DFT results

r2SCAN+rVV10 run on pseudomorphic Al/Ag(111) finished: biaxial misfit strain (positive if stretched) (against its own fcc (111)) = 2.2 %
r2SCAN+rVV10 run on pseudomorphic Au on Ta(100) finished: biaxial misfit strain (positive if stretched) (against its own fcc (100)) = 13.6 %, biaxial misfit strain (positive if stretched) (against bcc (100) at the same volume per atom) = 1.2 %
r2SCAN+rVV10 run on pseudomorphic W/Ta(100) finished: biaxial misfit strain (positive if stretched) (against its own bcc (100)) = 4.2 %
r2SCAN+rVV10 run on pseudomorphic Co on clean TaC(100) finished: biaxial misfit strain (positive if stretched) (against bcc (100) at the same volume per atom) = 14.0 %
r2SCAN+rVV10 run on pseudomorphic Ir on clean TiC(100) finished: biaxial misfit strain (positive if stretched) (against its own fcc (100)) = 12.7 %, biaxial misfit strain (positive if stretched) (against bcc (100) at the same volume per atom) = 0.4 %
r2SCAN+rVV10 run on pseudomorphic Pd/Ag(111) finished: biaxial misfit strain (positive if stretched) (against its own fcc (111)) = 4.8 %
r2SCAN+rVV10 run on pseudomorphic Pd on clean TiC(100) finished: biaxial misfit strain (positive if stretched) (against its own fcc (100)) = 11.1 %, biaxial misfit strain (positive if stretched) (against bcc (100) at the same volume per atom) = -1.1 %
r2SCAN+rVV10 run on pseudomorphic aluminum on a single layer of WSe2 finished: biaxial misfit strain (positive if stretched) (against its own fcc (111)) = 17.0 %
r2SCAN+rVV10 run on pseudomorphic W/Mo(110) finished: biaxial misfit strain (positive if stretched) (against its own bcc (110)) = -0.6 %
r2SCAN+rVV10 run on pseudomorphic Al/Rh(110) finished: biaxial misfit strain (positive if stretched) (against its own fcc (110)) = -5.0 %
r2SCAN+rVV10 run on pseudomorphic Cu/W(100) finished: biaxial misfit strain (positive if stretched) (against its own fcc (100)) = 25.6 %, biaxial misfit strain (positive if stretched) (against bcc (100) at the same volume per atom) = 11.9 %
r2SCAN+rVV10 run on pseudomorphic Ru/Au(111) finished: biaxial misfit strain (positive if stretched) (against its own hcp (0001)) = 7.5 %
r2SCAN+rVV10 run on pseudomorphic Cu/Ti(0001) finished: biaxial misfit strain (positive if stretched) (against its own fcc (111)) = 16.3 %
r2SCAN+rVV10 run on pseudomorphic Re on bare ZrN(100) finished: biaxial misfit strain (positive if stretched) (against bcc (100) at the same volume per atom) = 5.1 %
r2SCAN+rVV10 run on pseudomorphic Os on Pt(110) finished: biaxial misfit strain (positive if stretched) (against fcc (110) at the same volume per atom) = 2.8 %
r2SCAN+rVV10 run on pseudomorphic Nb/Pd(110) finished: biaxial misfit strain (positive if stretched) (against fcc (110) at the same volume per atom) = -6.3 %
r2SCAN+rVV10 run on pseudomorphic Ru/Ir(110) finished: biaxial misfit strain (positive if stretched) (against fcc (110) at the same volume per atom) = 1.7 %
r2SCAN+rVV10 run on pseudomorphic Cu/Rh(110) finished: biaxial misfit strain (positive if stretched) (against its own fcc (110)) = 6.4 %
r2SCAN+rVV10 run on pseudomorphic Al on clean Ti-terminated TiN(111) finished: biaxial misfit strain (positive if stretched) (against its own fcc (111)) = 5.9 %
r2SCAN+rVV10 run on pseudomorphic Co on Pd(111) finished: biaxial misfit strain (positive if stretched) (against its own hcp (0001)) = 11.6 %
r2SCAN+rVV10 run on pseudomorphic Pt on monolayer MoS2 finished: biaxial misfit strain (positive if stretched) (against its own fcc (111)) = 14.3 %
r2SCAN+rVV10 run on pseudomorphic Cu/Al(100) finished: biaxial misfit strain (positive if stretched) (against its own fcc (100)) = 12.0 %, biaxial misfit strain (positive if stretched) (against bcc (100) at the same volume per atom) = -0.2 %
r2SCAN+rVV10 run on pseudomorphic Cu on Ag(110) finished: biaxial misfit strain (positive if stretched) (against its own fcc (110)) = 14.5 %
r2SCAN+rVV10 run on pseudomorphic Re/Mg(0001) finished: biaxial misfit strain (positive if stretched) (against its own hcp (0001)) = 15.5 %
r2SCAN+rVV10 run on pseudomorphic Os on clean W-terminated WC(0001) finished: biaxial misfit strain (positive if stretched) (against its own hcp (0001)) = 6.5 %
r2SCAN+rVV10 run on pseudomorphic Hf on monolayer WSe2 finished: biaxial misfit strain (positive if stretched) (against its own hcp (0001)) = 3.6 %
r2SCAN+rVV10 run on pseudomorphic Ni on bare TiC(100) finished: biaxial misfit strain (positive if stretched) (against its own fcc (100)) = 24.7 %, biaxial misfit strain (positive if stretched) (against bcc (100) at the same volume per atom) = 11.1 %
r2SCAN+rVV10 run on pseudomorphic Cu/Mo(100) finished: biaxial misfit strain (positive if stretched) (against its own fcc (100)) = 24.8 %, biaxial misfit strain (positive if stretched) (against bcc (100) at the same volume per atom) = 11.2 %
r2SCAN+rVV10 run on pseudomorphic Au on Ir(100) finished: biaxial misfit strain (positive if stretched) (against its own fcc (100)) = -6.5 %
r2SCAN+rVV10 run on pseudomorphic Zn/Ag(111) finished: biaxial misfit strain (positive if stretched) (against its own hcp (0001)) = 11.1 %, biaxial misfit strain (positive if stretched) (against fcc (111) at the same volume per atom) = 6.0 %
r2SCAN+rVV10 run on pseudomorphic Re/Ag(100) finished: biaxial misfit strain (positive if stretched) (against fcc (100) at the same volume per atom) = 5.1 %
r2SCAN+rVV10 run on pseudomorphic Ru on fcc Co(100) finished: biaxial misfit strain (positive if stretched) (against fcc (100) at the same volume per atom) = -7.1 %